Simulation summary

With GGA-PBEsol, we obtain for Cs2NbCl4I2 [I4/mmm] a density of states N(E) averaged over approximately E_F ± 0.2 eV of 1.124 states/eV per atom.

Calculations on TiNi2Ga [P4/mmm] (on the lattice of TiNi2Al) with GGA-PBEsol yield a density of states N(E) averaged over approximately E_F ± 0.2 eV of 0.824 states/eV per atom and an average Fermi velocity of 3.014 10⁵ m/s.